DFT results

HSE06 hybrid DFT predicts that Ca2PSb2Sc2 [I4/mmm] has a density of states within about 0.4 eV of the Fermi energy of 0.544 states/eV per atom.
r2SCAN meta-GGA gives Mo10Nb5Zr [I-42m] (close pair) a d_min(Zr–Zr) of 3.220 Å.
r2SCAN meta-GGA predicts that the (001) surface of TiBi4 [C2/c] (6.8 Å film) has a ⟨dNN⟩ of 2.910 Å, an extent of the slab's atomic coordinates along the surface normal of 5.890 Å and a minimum interatomic distance of 2.819 Å.
vdW-DF gives cubic perovskite rubidium calcium hydride a harmonic average of the effective mass of holes over crystal directions of 1.758 m₀, an arithmetic mean of the Voigt and Reuss shear moduli of 19.19 GPa, a polycrystalline Young's modulus (Hill) of 45.12 GPa, an elastic stiffness c11 of 48.07 GPa, an elastic stiffness c12 of 10.72 GPa and an elastic stiffness c44 of 19.54 GPa.
DFT (PBEsol) predicts that Pd incorporated on the Pt sublattice (Pd_Pt) (next to 6 Pt and 6 Rh) in Pt7Rh5 [C2/m] (1 in 21) has a density of states within about 0.4 eV of the Fermi energy of 1.567 states/eV per atom.
WC gives Cl incorporated on the S sublattice (Cl_S) (next to 1 Sn and 2 Ti) in a sheet of Hf2S10SnTi2 (1 in 30) a workfunction of 5.68 eV.
DFT-LDA predicts that the (100) surface of Ba2IrO4 [I4/mmm] (10.0 Å film) has a density of states within about 0.2 eV of the Fermi energy of 0.674 states/eV per atom.
r2SCAN meta-GGA gives the (110) surface of Hf4ZrC2N3 [C2/m] (9.1 Å film) a ⟨dNN⟩ of 2.143 Å, an extent of the slab's atomic coordinates along the surface normal of 8.303 Å and a minimum interatomic distance of 2.031 Å.
AM05 gives the (010) face of InSb2Zr [Amm2] (5.9 Å film) a workfunction of 3.92 eV.
DFT-LDA predicts that Bi substituting for Sn in Y2SnTe4 [P-1] (1 in 5) (remark: doubtful: it includes the strain energy of another functional's geometry) has an energy of substitution of 0.53 eV.
r2SCAN+SOC gives the (110) face of orthorhombic platinum monosilicide (7.6 Å film) a density of states within about 0.2 eV of the Fermi energy of 0.323 states/eV per atom.
r2SCAN meta-GGA predicts that CoHfInIr [F-43m] has a net magnetization of 0.26 μB/atom.
HISS predicts that the (010) surface of MgPb2SSe2 [Imm2] (11.8 Å film) has a theoretical energy gap of 1.61 eV.
PET-OMat-S (machine-learned potential) predicts that Al3FeMnPt [I4/mmm] has a bulk modulus K of 166 GPa.
DFT-LDA gives a neutral Ge vacancy (site 1 of 11) in SnGe15 [Amm2] (32-atom cell, Sn-rich) (remark: doubtful: it includes the strain energy of another functional's geometry) a ΔEf of 2.40 eV.
DD-r2SCANH predicts that the neutral Sc vacancy (V_Sc) in O9Sc2Y4 [C2/m] (30-atom cell) has a theoretical HOMO-LUMO gap of 3.304 eV, a net spin magnetisation per cell of 1 μB and a maximum atom-resolved spin moment of 0.435 μB.